Computed values

m-HfO2, pair made of a C-for-O substitution and a Sr-for-Hf substitution; HSE06 hybrid DFT (remark: C_O–Sr_Hf(+4) may not be converged; the host may rearrange around C_O(+6); C_O(+6) may not be converged); binding energy (positive if they attract) (C_O(+6) + Sr_Hf(-2) → C_O–Sr_Hf(+4)): 3.37 eV